[PBEsol ΔSCF on r2SCAN+rVV10 geometries] clean cubic TaN(100) in a distorted geometry, surface Ta atom (bonded to 4 N, and to N of the adsorbate; 0.6 Å below the adsorbate-free surface's top heavy atom) beside reacted trisilylamine (split into SiH2 (on N and Ta), 3 × H (on Ta) and H4NSi2 (on N and Ta)), at a coverage of 0.65/nm² (remark: its lab check passed, but had no case like this; the thin slab distorts; the surface is metastable, as it has a lower form; the slab is probably too thin, so it may be 0.4 eV off; its calibration, in a metal, may not carry over; other products may be lower): Ta 4f7/2 core-level binding energy (CLBE, Fermi-level reference, aligned to one measured peak) = 23.44 eV